DFT results

compound & functional & result \\
\hline
Hf(NH3)F4* → Hf(NH2)F4* + H* on Hf/N-terminated HfN(100) & rev-vdW-DF2 & N-H distance in the transition state (breaking bond) 1.34 Å; magnitude of the transition state's imaginary frequency (rigid slab) 1310 cm-1; net Bader charge on the adsorbate in the transition state -0.85 e; zero-point correction to the forward barrier -0.17 eV \\
step NH* + O* → OH* + N* on the (100) facet of Rh & rev-vdW-DF2 & N-H distance in the transition state (breaking bond) 1.20 Å; H-O distance in the transition state (forming bond) 1.30 Å; magnitude of the transition state's imaginary frequency (rigid slab) 1086 cm-1; net Bader charge on the adsorbate in the transition state -1.06 e; zero-point correction to the forward barrier -0.09 eV \\